Simulation summary

According to r²SCAN+SOC, the neutral He interstitial in Nb2AlSb3 (space group P-4m2) (24-atom cell, from the pure elements) (remark: doubtful: it includes the strain energy of another functional's geometry) has a defect formation energy of 2.75 eV.